First-principles data

We ran r²SCAN on Mg2Ir3Sn in R-3m and found that its absorption of a small sphere in water (400 to 700 nm) is 17 μm²/μm³ and its absorption of a small sphere in water (700 to 1350 nm) is 4.3 μm²/μm³.
We ran r²SCAN on ScHfCoCu in F-43m and found that its absorption of a small sphere in water (400 to 700 nm) is 19 μm²/μm³ and its absorption of a small sphere in water (700 to 1350 nm) is 8.1 μm²/μm³.
We ran r²SCAN on Sr2Ag3Zn5 in P-4m2 and found that its absorption of a small sphere in water (400 to 700 nm) is 24 μm²/μm³ and its absorption of a small sphere in water (700 to 1350 nm) is 3.3 μm²/μm³.
When Sc5Ni4Al in P4/mmm is calculated with r²SCAN, the absorption of a small sphere in water (400 to 700 nm) is 18 μm²/μm³ and the absorption of a small sphere in water (700 to 1350 nm) is 9.5 μm²/μm³.